We ran DFT-r2SCAN on ordered In0.25Al0.75As (I4/mmm) and found that its atomic volume is 20 Å3/atom.